DFT results

Within r²SCAN, the uranium platinum germanide UPtGe (space group Imm2, No. 44) is found to have a net magnetic moment of 0.00 μB per atom.
the Hf-Zr-Nb compound HfZr3Nb (space group P-1, No. 2) was studied in r²SCAN, where its formation energy equals 0.08 eV per atom.